First-principles data

[r2SCAN meta-GGA] paramontroseite VO₂ in No. 62, Pt_V defect, 1/8 substitution: density of electronic states g(E) within roughly 0.4 eV on either side of the Fermi level = 0.345 states/eV per atom, near-E_F spin polarization = 99.68 %, net μ_spin per cell = 7 μ_B, highest spin moment of any atom = 1.143 μ_B